With DFT-r2SCAN, we obtain for Sr2Ni2SnSi3 (Cm) (+0.75% uniaxial strain along [100]) a largest Sr–ligand distance in the first coordination shell of 3.652 angstrom and an avg. transverse strain ε_T of -0.167 %. With DFT-HSE06, we obtain for orthorhombic BaSr3O8 (Fmmm, No. 69) (uniaxial strain ε = -1% along [001]) a largest Sr–ligand distance in the first coordination shell of 2.619 angstrom and an avg. transverse strain ε_T of 0.232 %. Calculations on orthorhombic BaSr3Cd4Bi4S2 (Amm2, No. 38) with DFT-r2SCAN yield a largest Sr–ligand distance in the first coordination shell of 2.891 angstrom.